Computed values

1. ordered Ta0.5Nb0.5W3 in Pmmm, #47: DFT (r2SCAN) unit-cell parameter a 3.197 Å, b 4.518 Å, lattice parameter c 9.043 Å, crystallographic density D_x 17.50 g/cm³, mean distance to the closest neighbouring atom 2.751 Å, mean nearest-neighbour (NN) distance of tantalum for a coordination number of 8 2.779 Å
2. Mg2Pd9In intermetallic in P4/mmm, #123, Al_In, substituted fraction x = 1/4: DFT (r2SCAN) unit-cell parameter a 3.965 Å, lattice parameter c 11.71 Å, avg. dopant–NN distance (12 neighbors) 2.754 Å, volumetric strain based on volume per atom -0.790 %
3. Ag5Cu3 in C2/m, Co substituting for Cu (12-fold site), 1 in 9: DFT (r2SCAN) unit-cell parameter a 9.547 Å, b 2.864 Å, lattice parameter c 9.289 Å, avg. dopant–NN distance (12 neighbors) 2.691 Å, volumetric strain based on volume per atom 0.247 %
4. TlCu3Se2 (thallium copper selenide), (100) slab, ~14 Å thick: DFT (PBEsol) unit-cell parameter a 3.857 Å, b 8.499 Å, mean distance to the closest neighbouring atom 2.528 Å, z_max − z_min of the atomic positions 12.29 Å
5. alpha-molybdenum diboride, F_B, substituted fraction x = 1/16: DFT (r2SCAN) unit-cell parameter a 3.102 Å, lattice parameter c 3.259 Å, avg. dopant–NN distance (3 neighbors) 2.057 Å, volumetric strain based on volume per atom 3.666 %
6. Ti4PdS8 (titanium palladium sulfide) in C2/m, #12, Cl_S (site 1 of 3), substituted fraction x = 1/16: DFT (r2SCAN) unit-cell parameter a 11.90 Å, b 6.846 Å, lattice parameter c 8.576 Å, avg. dopant–NN distance (4 neighbors) 2.651 Å, volumetric strain based on volume per atom 1.071 %
7. Mo2PtAl9 intermetallic in R3, #146, Ga_Al (site 3 of 5), substituted fraction x = 1/36: DFT (r2SCAN) unit-cell parameter a 4.923 Å, lattice parameter c 25.96 Å, avg. dopant–NN distance (12 neighbors) 2.799 Å, volumetric strain based on volume per atom 0.045 %
8. SrPt2Ge (strontium platinum germanide) in P63/mmc, #194: DFT (r2SCAN) unit-cell parameter a 4.355 Å, lattice parameter c 10.67 Å, crystallographic density D_x 10.44 g/cm³, mean distance to the closest neighbouring atom 2.729 Å, minimum atomic pair distance r_min 2.571 Å